First-principles data

1. SrSn4Te5 (Immm, no. 71), negative charge carriers (e⁻): HSE06 + spin-orbit coupling S at carrier concentration 1e+18 cm⁻³ and T = 600 K -485 μV K⁻¹, S at carrier concentration 1e+19 cm⁻³ and T = 600 K -314 μV K⁻¹, S at carrier concentration 1e+20 cm⁻³ and T = 600 K -163 μV K⁻¹, S at carrier concentration 1e+21 cm⁻³ and T = 600 K -80 μV K⁻¹
2. BiRh3O6 (Cmmm, no. 65), absolute temperature 600 K: r²SCAN (remark: metallic, and in good metals electrons carry most of the heat; the lattice part leaves out scattering by electrons, so may be too high) a-axis phonon thermal conductivity κph 8.5 W m-1 K-1, b-direction phonon thermal conductivity kph 8.4 W m-1 K-1, phonon thermal conductivity parallel to c 9.1 W m-1 K-1
3. CsMgPO4 (P21/c): r²SCAN root-mean-square displacement of phosphorus atoms along a at 298 K 0.094 angstrom, P rms displacement from equilibrium along b, ⟨u_b²⟩^(1/2), at 298 K 0.106 angstrom, r.m.s. amplitude of thermal vibration of P along the c-axis at T = 298 K 0.100 angstrom, root-mean-square displacement of oxygen atoms along a at 298 K 0.140 angstrom, O rms displacement from equilibrium along b, ⟨u_b²⟩^(1/2), at 298 K 0.156 angstrom, r.m.s. amplitude of thermal vibration of O along the c-axis at T = 298 K 0.163 angstrom
4. ordered CdTe0.2S0.8 (R3m, no. 160), negative charge carriers (e⁻): HSE06 + spin-orbit coupling S at carrier concentration 1e+18 cm⁻³ and T = 600 K -260 μV K⁻¹, S at carrier concentration 1e+19 cm⁻³ and T = 600 K -163 μV K⁻¹, S at carrier concentration 1e+20 cm⁻³ and T = 600 K -51 μV K⁻¹